Computed values

| Formula | Symmetry | Method | Result |
|---|---|---|---|
| alpha-tin(II) selenide | - | r2SCAN+rVV10 | ionisation energy of a hydrogen-like donor 4.0 meV; effective Bohr radius of a hydrogenic donor 58.9 Å; static relative permittivity ε_r screening a point charge 30.2 |
| C2N2 | Pbca | DFT (r2SCAN) | calculated VBM–CBM gap 5.2 eV |